DFT results

tetragonal SrRu₂Sb₂ (I4/mmm)
functional: isotropic Eliashberg theory in PBEsol
superconducting critical temperature Tc from the isotropic Eliashberg equations: 0.0 K

tetragonal RhPb₂ (I4/mcm)
functional: isotropic Eliashberg theory in PBEsol
superconducting critical temperature Tc from the isotropic Eliashberg equations: 0.8 K
expt.: superconducting temperature 2.66 K (C16)

tetragonal LuZrGe (I4/mmm)
functional: isotropic Eliashberg theory in PBEsol
superconducting critical temperature Tc from the isotropic Eliashberg equations: 2.7 K

rhombohedral Ca₂IrAl (R3m)
functional: isotropic Eliashberg theory in PBEsol
superconducting critical temperature Tc from the isotropic Eliashberg equations: 0.4 K

tetragonal Hf₃Te₂ (I4/mmm)
functional: isotropic Eliashberg theory in PBEsol
superconducting critical temperature Tc from the isotropic Eliashberg equations: 0.1 K

rhombohedral Ca₂Rh₃Sb (R3̄m)
functional: isotropic Eliashberg theory in PBEsol
superconducting critical temperature Tc from the isotropic Eliashberg equations: 0.2 K

orthorhombic MgIn₂Te₃ (Immm)
functional: isotropic Eliashberg theory in PBEsol
superconducting critical temperature Tc from the isotropic Eliashberg equations: 0.3 K

cubic CuCdSb (F4̄3m)
functional: isotropic Eliashberg theory in r²SCAN
superconducting critical temperature Tc from the isotropic Eliashberg equations: 0.0 K

cubic BaZn (Pm3̄m)
functional: isotropic Eliashberg theory in PBEsol
superconducting critical temperature Tc from the isotropic Eliashberg equations: 0.9 K

rhombohedral La₂SeI (R3̄m)
functional: isotropic Eliashberg theory in PBEsol
superconducting critical temperature Tc from the isotropic Eliashberg equations: 0.9 K

tetragonal LaIr₂B₂C (I4/mmm)
functional: isotropic Eliashberg theory in PBEsol
superconducting critical temperature Tc from the isotropic Eliashberg equations: 0.0 K

marcasite-type copper diselenide
functional: isotropic Eliashberg theory in PBEsol
superconducting critical temperature Tc from the isotropic Eliashberg equations: 0.8 K
expt.: CuSe2 (pyrite, Pa-3): superconducting temperature 2.4 K (synthesized under high pressure)

YTe (P63/mmc)
functional: isotropic Eliashberg theory in PBEsol
superconducting critical temperature Tc from the isotropic Eliashberg equations: 0.2 K
expt.: YTe (Fm-3m): superconducting temperature 1.02 K

tetragonal La₂N (I4₁/amd)
functional: isotropic Eliashberg theory in PBEsol
superconducting critical temperature Tc from the isotropic Eliashberg equations: 4.8 K

tetragonal TlCu₄Se₃ (P4/mmm)
functional: isotropic Eliashberg theory in r²SCAN
superconducting critical temperature Tc from the isotropic Eliashberg equations: 0.0 K

rhombohedral PbInTe₂ (R3̄m)
functional: isotropic Eliashberg theory in PBEsol
superconducting critical temperature Tc from the isotropic Eliashberg equations: 3.3 K